Q: What does HSE06 defect energies with mass action give for MoTe2, doped with 10^20.1 cm⁻³ Sb, grown at 800 °C with anion share 0 (remark: an upper limit)?
A: The log10 of the compensating charge per cm³ is 12.

Q: What does r2SCAN give for Hf2PdAg2 (space group I4/mmm) (remark: the magnetic order is undecided)?
A: The largest atomic moment is 0.25 μB, the magnetisation is 0.12 T, the size of the spin polarisation at Fermi level is 25 % and the lead of parallel spins over the best other order is 1 meV per magnetic atom.

Task: estimate the HISS result for KCaBr3 (space group Cmcm).
Answer: theoretical band gap by HISS 6.25 eV and theoretical excess of the least direct gap over the band gap by HISS 0.00 eV

Task: estimate the PBEsol result for Sc2Rh5B2Sb (space group No. 127).
Answer: density 9.11 g/cm³ and states at Fermi level 0.28 per eV per atom

Q: What does r²SCAN+U give for Hg2CrO5 (space group P21/m)?
A: The formation energy is -1.0 eV per atom.

Task: estimate the r2SCAN result for SrNdNi2 (space group R3m).
Answer: formation energy -0.2 eV per atom

Q: What does r2SCAN give for Pd4Pb (space group I4/m)?
A: The formation energy is -0.2 eV per atom.

Q: What does r2SCAN give for AcPdGaSi2 (space group No. 107)?
A: The net magnetic moment is 0.0 μB per atom.